DFT results

Calculations on AgIn (C2/m) with PBEsol yield a density of states within about 0.4 eV of the Fermi level of 0.326 states/eV per atom.